Simulation summary

Formula	System	Theory	Remark	Result
a-SiBAlOxNy (Si:B:Al = 51:32:17, O:N = 91:9)	-	r2SCAN	a learned potential made the glass	DC dielectric constant 4.371
a-O0.6667Ge0.3333	O_i center, mean over sites	HSE06	this method failed its lab check; a learned potential made the glass	effective correlation energy U for charge state 0 2.12 eV; effective correlation energy U for charge state -1 -0.72 eV
a-Ge0.08Te0.42S0.5	-	r2SCAN+rVV10	a learned potential made the glass; this method failed its lab check; its conductivities tend to be low	Allen–Feldman thermal conductivity κ_AF at T = 100 K 0.129 W m⁻¹ K⁻¹; Allen–Feldman thermal conductivity κ_AF at T = 150 K 0.136 W m⁻¹ K⁻¹; Allen–Feldman thermal conductivity κ_AF at T = 200 K 0.138 W m⁻¹ K⁻¹; Allen–Feldman thermal conductivity κ_AF at T = 250 K 0.140 W m⁻¹ K⁻¹; Allen–Feldman thermal conductivity κ_AF at T = 400 K 0.142 W m⁻¹ K⁻¹; Allen–Feldman thermal conductivity κ_AF at T = 500 K 0.142 W m⁻¹ K⁻¹
a-Si0.65P0.15Ca0.1Y0.1O1.925	-	r2SCAN+rVV10	a learned potential made the glass	volumetric mass density 2.638 g/cc; E 63.658 GPa; mean cation coordination number 4.361; mean bond distance 1.802 Å; E_form -2.999 eV atom⁻¹
a-Si–C–H (36 at.% Si, 29 at.% C and 35 at.% H, 2.078 g/cc)	-	r2SCAN+rVV10	a learned potential made the glass	average Z*(C) -2.26 e; average Z*(H) -0.43 e; average Z*(Si) 2.22 e
a-Hf0.59La0.22Ti0.19O1.89	-	r2SCAN+rVV10	a learned potential made the glass	Cahill-Watson-Pohl minimum thermal conductivity at T = 300 K 0.87 W m⁻¹ K⁻¹; κ_min (Cahill-Pohl, high-T limit) 0.96 W m⁻¹ K⁻¹; longitudinal sound velocity v_l 4.77 km/s; transverse speed of sound 2.42 km/s
amorphous Ti48Lu40Zr12 oxide	-	r2SCAN with HSE06's shift	a learned potential made the glass	calculated E_g (Tauc) 4.313 eV; real part of the refractive index at 633 nm 2.207
a-Sn0.54Zn0.31Zr0.08In0.07O1.655	-	r2SCAN+rVV10	a learned potential made the glass	volumetric mass density 6.269 g/cc; E 110.240 GPa; mean cation coordination number 5.429; mean bond distance 2.060 Å; E_form -1.874 eV atom⁻¹